Computed values

With HSE06 hybrid DFT, we obtain for Li₂NaBN₂ (I4/mmm) a calculated band gap of 3.43 eV.